* Hf9Si8N16 [P63/mcm]: r2SCAN E$_{f}$ -1.41 eV/atom
* hexagonal Ta$_{2}$S$_{3}$ [P6$_{3}$/mmc]: r2SCAN E$_{f}$ -1.07 eV/atom
* trigonal CoMnV$_{5}$N$_{7}$ [P3m1], ISPIN = 1: r2SCAN E$_{f}$ -0.95 eV/atom
* hexagonal RaPt$_{2}$ [P6/mmm]: r²SCAN+rVV10 E$_{f}$ -0.70 eV/atom
* tetragonal Be$_{2}$Si$_{2}$C$_{3}$ [I$\bar{4}$m2]: r2SCAN E$_{f}$ -0.12 eV/atom
* tetragonal KZr$_{4}$Cu$_{2}$Si$_{4}$P$_{2}$Se$_{2}$F [I4/mmm]: r²SCAN+rVV10 E$_{f}$ -1.20 eV/atom
* tetragonal Ta$_{8}$InTe [I4mm]: r²SCAN+rVV10 E$_{f}$ -0.03 eV/atom
* tetragonal KBa$_{5}$Sc$_{4}$Sn$_{4}$ [P4/mmm]: r²SCAN+rVV10 E$_{f}$ -0.60 eV/atom
* orthorhombic Mn$_{2}$Fe$_{2}$Rh$_{5}$Hg$_{3}$ [Cmme]: r2SCAN E$_{f}$ -0.21 eV/atom
* IrSb [P63/mmc]: r2SCAN E$_{f}$ -0.23 eV/atom
* triclinic Cu$_{15}$IrB$_{16}$Se$_{16}$S$_{16}$ [P1]: r²SCANh E$_{f}$ -0.31 eV/atom
* trigonal Zr$_{2}$Au$_{2}$N [P$\bar{3}$m1]: r2SCAN E$_{f}$ -0.99 eV/atom
* rhombohedral Sc$_{2}$Mo$_{6}$O$_{21}$ [R$\bar{3}$]: r2SCAN E$_{f}$ -2.36 eV/atom
* tetragonal thallium(I) perrhenate (TlReO$_{4}$) [I4$_{1}$/amd]: r2SCAN E$_{f}$ -1.63 eV/atom
* trigonal YCd$_{2}$AsSe$_{2}$ [P$\bar{3}$m1]: r²SCAN+rVV10 E$_{f}$ -1.07 eV/atom
* orthorhombic KSc$_{3}$S$_{5}$ [Pnma]: r²SCAN+rVV10 E$_{f}$ -2.12 eV/atom
* Sc8Zr4Co2Ru3Al [Immm]: r2SCAN E$_{f}$ -0.34 eV/atom
* orthorhombic Co$_{2}$MnN$_{3}$ [Imm2]: r2SCAN E$_{f}$ -0.11 eV/atom
* Ni3Al2Si2 [R-3m]: r2SCAN E$_{f}$ -0.50 eV/atom
* trigonal TaFeIr$_{2}$Al$_{2}$ [P$\bar{3}$m1]: r2SCAN E$_{f}$ -0.68 eV/atom
* monoclinic Ta$_{12}$Nb$_{3}$Hg$_{3}$N$_{7}$ [C2/m]: r2SCAN E$_{f}$ -0.83 eV/atom
* OsGe2 [C2/m]: r²SCAN+rVV10 E$_{f}$ -0.07 eV/atom
* tetragonal KAgCuSbS$_{4}$ [I$\bar{4}$]: HSE06+D3 E$_{f}$ -0.48 eV/atom
* monoclinic CuZn$_{2}$AlS$_{4}$ [Pc]: r2SCAN E$_{f}$ -0.97 eV/atom